At the PBEsol level, YTaN2O (space group P21/c, No. 14) shows a d_min(Ta–any atom) of 1.982 Å.